- SrCa4O5 in C2/m, (31-2) surface: DFT (r2SCAN) surface energy per unit area 0.73 J/m^2
- MgPtIn in Pnma, (011) surface: r2SCAN+rVV10 surface energy per unit area 1.35 J/m^2
- Tb₁₁Ni₄In₉(1 1 0) surface in Cmmm, spin polarization neglected: DFT (r2SCAN) surface energy per unit area 1.10 J/m^2
- Sc₃Pt₅(20-21) surface in P-62m: DFT (r2SCAN) surface energy per unit area 1.57 J/m^2
- pyrochlore Lu2V2O7 in Fd-3m, (211) surface: r2SCAN+U+rVV10 (remark: perhaps lowered by a distortion) surface energy per unit area 1.68 J/m^2
- Hg4Te3S in P-4m2, (001) surface: DFT (r2SCAN) surface energy per unit area 0.13 J/m^2
- Sr₂Zn₂In(1 1 0) surface in C2/c: DFT (r2SCAN) surface energy per unit area 0.65 J/m^2
- MgHg₄Te₅(0 0 1) surface in I-4m2: r2SCAN+rVV10 (remark: may be polar) surface energy per unit area 1.04 J/m^2
- BaLaAgTe₃(0 1 1) surface in Cmcm: DFT (r2SCAN) surface energy per unit area 0.37 J/m^2
- SrAlGeH in P3m1, (01-12) surface: r2SCAN+rVV10 (remark: may be polar) surface energy per unit area 1.08 J/m^2
- Rb₂Pb₂Te₃(2 0 -1) surface in C2/c: r2SCAN+rVV10 surface energy per unit area 0.25 J/m^2
- Heusler Fe₂TiGa(1 0 0) surface: DFT (r2SCAN) surface energy per unit area 1.93 J/m^2